DFT results

When trechmannite AgAsS2 is calculated with r2SCAN + spin-orbit coupling, the valence-band spin-splitting energy is 0.00 meV, the valence-band spin-splitting constant is 0.00 eV Å, the spin splitting of the conduction band is 0.00 meV and the SOC-induced spin-splitting parameter α (conduction band) is 0.00 eV Å.
We ran r2SCAN + spin-orbit coupling on C6H7ClN2O2 in P-1 and found that its valence-band spin-splitting energy is 0.00 meV, its valence-band spin-splitting constant is 0.00 eV Å, its spin splitting of the conduction band is 0.00 meV and its SOC-induced spin-splitting parameter α (conduction band) is 0.00 eV Å.
When Rb2ZrSiO5 in Pnma is calculated with r2SCAN + spin-orbit coupling, the valence-band spin-splitting energy is 0.00 meV, the valence-band spin-splitting constant is 0.00 eV Å, the spin splitting of the conduction band is 0.00 meV and the SOC-induced spin-splitting parameter α (conduction band) is 0.00 eV Å.
We ran r2SCAN + spin-orbit coupling on K3Na3SnBr8 in R-3m and found that its valence-band spin-splitting energy is 0.00 meV, its valence-band spin-splitting constant is 0.00 eV Å, its spin splitting of the conduction band is 0.00 meV and its SOC-induced spin-splitting parameter α (conduction band) is 0.00 eV Å.
When Tl2CdSiTe4 in I-42m is calculated with r2SCAN + spin-orbit coupling, the valence-band spin-splitting energy is 0.00 meV, the valence-band spin-splitting constant is 0.07 eV Å and the spin splitting of the conduction band is 1 meV.
We ran r2SCAN + spin-orbit coupling on Bi2Se3 (bismuth selenide) in P-3m1 and found that its valence-band spin-splitting energy is 0.00 meV, its valence-band spin-splitting constant is 0.00 eV Å, its spin splitting of the conduction band is 0.00 meV and its SOC-induced spin-splitting parameter α (conduction band) is 0.00 eV Å.
We ran r2SCAN + spin-orbit coupling on P3N3Cl3F3 in Cmc21 and found that its valence-band spin-splitting energy is 0.00 meV and its spin splitting of the conduction band is 0.00 meV.
We ran r2SCAN + spin-orbit coupling on ZnAgTlF6 in P-31c and found that its valence-band spin-splitting energy is 0.00 meV, its valence-band spin-splitting constant is 0.00 eV Å, its spin splitting of the conduction band is 0.00 meV and its SOC-induced spin-splitting parameter α (conduction band) is 0.00 eV Å.
We ran r2SCAN + spin-orbit coupling on C26H20N2O2S4 in P-1 and found that its valence-band spin-splitting energy is 0.00 meV, its valence-band spin-splitting constant is 0.00 eV Å, its spin splitting of the conduction band is 0.00 meV and its SOC-induced spin-splitting parameter α (conduction band) is 0.00 eV Å.
We ran r2SCAN + spin-orbit coupling on Hg2MgS3 in Cmc21 and found that its valence-band spin-splitting energy is 0.00 meV, its valence-band spin-splitting constant is 0.05 eV Å, its spin splitting of the conduction band is 0.00 meV and its SOC-induced spin-splitting parameter α (conduction band) is 0.05 eV Å.
We ran r2SCAN + spin-orbit coupling on SnBiRbS3 in P21/m and found that its valence-band spin-splitting energy is 0.00 meV, its valence-band spin-splitting constant is 0.00 eV Å, its spin splitting of the conduction band is 0.00 meV and its SOC-induced spin-splitting parameter α (conduction band) is 0.00 eV Å.
We ran r2SCAN + spin-orbit coupling on monoclinic rubidium dihydrogen phosphate in P21/c and found that its valence-band spin-splitting energy is 0.00 meV, its valence-band spin-splitting constant is 0.00 eV Å, its spin splitting of the conduction band is 0.00 meV and its SOC-induced spin-splitting parameter α (conduction band) is 0.00 eV Å.
We ran r2SCAN + spin-orbit coupling on PbBrCl (lead bromochloride) in Pnma and found that its valence-band spin-splitting energy is 0.00 meV, its valence-band spin-splitting constant is 0.00 eV Å, its spin splitting of the conduction band is 0.00 meV and its SOC-induced spin-splitting parameter α (conduction band) is 0.00 eV Å.
We ran r2SCAN + spin-orbit coupling on NbAlBr8 in Cmcm and found that its valence-band spin-splitting energy is 0.00 meV, its valence-band spin-splitting constant is 0.00 eV Å, its spin splitting of the conduction band is 0.00 meV and its SOC-induced spin-splitting parameter α (conduction band) is 0.00 eV Å.
We ran r2SCAN + spin-orbit coupling on YBr2F in P63/mmc and found that its valence-band spin-splitting energy is 0.00 meV, its valence-band spin-splitting constant is 0.00 eV Å, its spin splitting of the conduction band is 0.00 meV and its SOC-induced spin-splitting parameter α (conduction band) is 0.00 eV Å.
We ran r2SCAN + spin-orbit coupling on RbLiThTe3 in Cmcm and found that its valence-band spin-splitting energy is 0.00 meV, its valence-band spin-splitting constant is 0.00 eV Å, its spin splitting of the conduction band is 0.00 meV and its SOC-induced spin-splitting parameter α (conduction band) is 0.00 eV Å.